Computed values

HSE06 gives the (001) face of Na3In(PO4)2 (space group C2/m) (outermost layer a half layer of Na, subsurface O, from the bulk band edges) an E_vac − E_VBM of 6.61 eV.